Computed values

- bismuth iridate pyrochlore: r2SCAN negative of the ratio of the real to the imaginary part of the permittivity at 633 nm 0.00, reflectivity difference ΔR between polarisations at λ = 633 nm 0 points, mean imaginary relative permittivity ε″ due to interband transitions in the 800–2500 nm range 7.6, volume-normalized absorption cross-section of a small spherical particle in water, averaged over λ = 700–1350 nm 17.56 μm² per μm³, volume-normalized absorption cross-section of a small spherical particle in water, averaged over λ = 400–700 nm 5.7 μm² per μm³
- cubic La₄Re₆O₁₉ (No. 197): r2SCAN negative of the ratio of the real to the imaginary part of the permittivity at 633 nm 0.00, reflectivity at 633 nm 19 %, mean imaginary relative permittivity ε″ due to interband transitions in the 800–2500 nm range 7.6, volume-normalized absorption cross-section of a small spherical particle in water, averaged over λ = 700–1350 nm 8.5 μm² per μm³, volume-normalized absorption cross-section of a small spherical particle in water, averaged over λ = 400–700 nm 6.7 μm² per μm³